Simulation summary

According to HSEsol, a slab cut parallel to the (001) plane of HfSnO4 (about 10 Å thick (on the ordered crystal's own axes), with Se for the outermost O) has an electron affinity of 6.1 eV.
According to MGGAC, the (110) facet of tetragonal Pb3SnS2Se2 in P4/mmm (14.9 Å film) has an electron affinity of 3.6 eV.
At the GGA-PBEsol level, the (010) facet of orthorhombic IrSbS in Pca21 (12.0 Å film) shows an electron affinity of 4.6 eV.
According to HSE, the (010) facet of monoclinic Ba2ZnSn in P21/m (7.2 Å film) has an electron affinity of 2.7 eV.
According to GGA-PBEsol, the (010) facet of monoclinic K3LaF6 in C2/m (6.7 Å film) has an electron affinity of 1.6 eV.
According to HISS, the (100) facet of orthorhombic Cd2Zn3S2Se3 in Imm2 (6.0 Å film) has an electron affinity of 3.5 eV.
At the HSE level, the (110) facet of cubic BaMgGe in P213 (5.1 Å film) shows an electron affinity of 1.9 eV.
According to GGA-PBEsol, the (11-20) facet of rhombohedral KNaHg2Br6 in R-3 (10.7 Å film) has an electron affinity of 4.2 eV.
At the r²SCAN level, the (11-20) facet of rhombohedral In5NP2Sb2 in R3m (6.3 Å film) (remark: doubtful: the cells may differ in a second way, such as a distortion that only some of them made, so their differences needn't come from the stated change) shows an electron affinity of 4.3 eV.
At the r²SCAN level, the (100) surface of Cs2PtHgBr6 in I4/mmm (7.8 Å film) shows an electron affinity of 4.0 eV.
At the WC level, the (11-20) facet of trigonal CdHgZnTe3 in P3m1 (9.0 Å film) shows an electron affinity of 4.0 eV.
At the r²SCAN level, the (001) facet of copper molybdate-III (11.6 Å film) (remark: not the ground state) shows an electron affinity of 6.3 eV.
At the r²SCAN level, the (100) facet of tetragonal RbLiWO4 in I-4 (8.6 Å film) shows an electron affinity of 2.3 eV.
At the GGA-PBEsol level, the (110) facet of monoclinic Mg2Si3O8 in C2/m (14.2 Å film) shows an electron affinity of 2.9 eV.
At the HSE level, the (110) facet of monoclinic CsPdBr3 in C2/c (6.3 Å film) shows an electron affinity of 3.6 eV.
At the vdW-DF2 level, the (11-20) surface of Pb4CdSTe4 in R-3m (8.8 Å film) shows an electron affinity of 4.1 eV.
At the HSE level, the (001) facet of monoclinic YIrO4 in P21/c (7.2 Å film) shows an electron affinity of 4.8 eV.
At the HSE level, the (100) facet of tetragonal Cs2PdHgCl6 in I4/mmm (7.4 Å film) shows an electron affinity of 3.7 eV.
According to r²SCAN, the (010) facet of monoclinic Rb2Cu2ZrS4 in C2/m (7.6 Å film) has an electron affinity of 2.4 eV.
According to HISS, the (11-20) surface of SrNiTeO6 in P312 (10.0 Å film) (remark: doubtful: the cells may be in different spin or electronic states, so their differences needn't come from the stated change) has an electron affinity of 5.4 eV.
At the HSE level, the (010) facet of monoclinic AgCdInS3 in Cm (6.1 Å film) shows an electron affinity of 4.0 eV.
At the mTASK level, an ultrathin sheet of monoclinic ordered PtS0.75Se1.25 in Cm (1 layer) (remark: doubtful) shows an electron affinity of 3.6 eV.
At the r²SCAN level, the (11-20) surface of SnGe4S3Te2 in R3m (4.0 Å film) shows an electron affinity of 3.8 eV.
At the HISS level, the (001) facet of orthorhombic SrHN in Cmcm (10.8 Å film) shows an electron affinity of 1.0 eV.
According to DFT-LDA, the (010) facet of monoclinic Ba2CN2Br2 in C2/m (4.6 Å film) has an electron affinity of 1.6 eV.
At the LDA+SOC level, an ultrathin sheet of hexagonal tungsten ditelluride in P-6m2 (3 layers) shows an electron affinity of 4.0 eV.
According to EV93, the (010) facet of orthorhombic CuPdBiSe3 in P212121 (11.9 Å film) has an electron affinity of 4.4 eV.
According to r2SCAN+D3(BJ)-ATM, a sheet of HfSn4S9Se in Cm (1 layer) has an electron affinity of 5.6 eV.
At the r²SCAN level, the (0001) surface of YLuO3 in R-3 (14.9 Å film) shows an electron affinity of 0.8 eV.
According to HSE, the (010) surface of MnCO3 in P2/c (14.3 Å film) (remark: not the ground state) has an electron affinity of 2.3 eV.
According to HSE, the (100) facet of monoclinic Ba2GaSnAs in P21/m (7.5 Å film) has an electron affinity of 2.9 eV.
According to HSEsol, a sheet of ZnPS3 has an electron affinity of 3.1 eV.